monoclinic C8H8Cu2N8 (P21/c, no. 14), C vacancy, on the 4e position, fractional coordinates 0.44, 0.56, 0.8; r2SCAN+rVV10 with HSE06 band edges; (0/1-) CTL above the VBM 2.13 eV; (0/1-) CTL below the CBM 1.96 eV
CdZnTe2 (Cm), interstitial H; r2SCAN+rVV10 with HSE06 band edges; (1+/1-) CTL above the VBM 0.83 eV; (1+/1-) CTL below the CBM 1.01 eV
tetragonal LaAgOTe (P4/nmm, no. 129), Zr replacing La; hybrid DFT (HSE06); (1+/0) CTL above the VBM 1.45 eV; (1+/0) CTL below the CBM 0.95 eV; (0/1-) CTL above the VBM 2.03 eV; (0/1-) CTL below the CBM 0.37 eV
chalcopyrite Ga2SbAs, Si replacing Ga; r2SCAN+rVV10 with HSE06 band edges; (1+/0) CTL above the VBM 1.06 eV; (1+/0) CTL below the CBM 0.00 eV
monoclinic ZrSi2O6 (C2/c, no. 15), N replacing O, 8f lattice site located at 0.12, 0.06, 0.64; r2SCAN with HSE06 band edges; (1+/0) CTL above the VBM 1.12 eV; (1+/0) CTL below the CBM 5.66 eV; (0/1-) CTL above the VBM 2.65 eV; (0/1-) CTL below the CBM 4.14 eV
rhombohedral Bi6TeO12 (R-3, no. 148), Fe replacing Te; r2SCAN+rVV10 with HSE06 band edges (remark: further charges may be stable); (2+/1+) CTL above the VBM 0.57 eV; (2+/1+) CTL below the CBM 2.96 eV; (1+/1-) CTL above the VBM 0.74 eV; (1+/1-) CTL below the CBM 2.79 eV; (1-/2-) CTL above the VBM 1.46 eV; (1-/2-) CTL below the CBM 2.06 eV
tetragonal ZnSb2O4 (P42/mbc, no. 135), O vacancy, Wyckoff position 8h (0.14, 0.4, 0); DD-RSH-CAM (remark: further charges may be stable); (2+/0) CTL above the VBM 2.73 eV; (2+/0) CTL below the CBM 1.63 eV
monoclinic HfI4 (C2/c, no. 15), Se replacing I, 8f lattice site located at 0.06, 0.12, 0.62; hybrid DFT (HSE06); (1+/0) CTL above the VBM 0.67 eV; (1+/0) CTL below the CBM 2.20 eV; (0/1-) CTL above the VBM 0.85 eV; (0/1-) CTL below the CBM 2.02 eV